First-principles data

r2SCAN meta-GGA predicts that Hf substituting for Sc (next to 12 Al, 1 La and 3 Sc) in LaSc3Al8 (P3m1) (1 in 9) has a density of states within about 0.4 eV of the Fermi energy of 0.520 states/eV per atom.
rSCAN predicts that H_i^0 in tetragonal CdGa2O4 (P-42m, No. 111) (28-atom cell, from the pure elements) (remark: doubtful: it includes the strain energy of another functional's geometry) has an E_f of 0.27 eV.
DFT (PBEsol) gives S_i^0 in orthorhombic Sc3AsS2 (Immm, No. 71) (30-atom cell, from the pure elements) an E_f of 2.40 eV.
HSE06 hybrid DFT gives Sn substituting for Ta in CuTa2O6 (Immm) (1 in 8) a calculated HOMO-LUMO energy gap ΔEHL of 0.000 eV, a net spin magnetisation per cell of 3 μ_B and a largest on-site spin moment of 0.730 μ_B.